## Cu adatom at a close-packed step on Cu(100) with Sn at alternate step-edge sites
RPBE results
remark: the adatom is metastable, as it's lower once it enters or rearranges the surface; the added element's arrangement is assumed
adsorption energy difference between the foot of the step and the terrace (step minus terrace, negative if the step is favored): -0.293 eV

## a single Ru adatom at a B step (with a triangular microfacet), with Zn in every third site of its edge, of Ru(0001)
r2SCAN+rVV10 results
remark: the program warned about an electronic state; functionals disagree on its spin; the slab's magnetism may be an artefact; the added element's arrangement is assumed
adsorption energy difference between the foot of the step and the terrace (step minus terrace, negative if the step is favored): -0.607 eV